{"formula": "Si: silicon with 1 Al added and 3 Si removed, in charge state +1, structure 588c1d", "xc": "PBEsol", "net change in energy since the start [eV]": -0.54}